Calculated properties

Crystal & Space group & Functional & Remark & ΔE relative to the Pmm2 configuration [meV atom⁻¹] \\
\hline
MgZnHg2SeTe3 & Amm2 & DFT-LDA & doubtful: it includes the strain energy of another functional's geometry & 2.541 \\